{"formula": "Pt3 Zn2", "case": "thin film exposing the (0001) face, about 11 Å thick ({111} on the underlying cubic axes)", "xc": "PBEsol", "density of states within about 0.2 eV of the Fermi level [states/eV per atom]": 0.500}